DFT results

Formula, Symmetry, Functional, Result
cubic Na2WO4, -, DFT-HSE06, theoretical minimum direct band gap 6.71 eV; theoretical SOC-corrected band gap 6.70 eV; volumetric mass density 5.10 g cm⁻³; ΔE vs. competing phases -80 meV/atom
Co2O(PO4), "I41/amd, #141", DFT-r2SCAN, net spin moment 0.00 μ_B/atom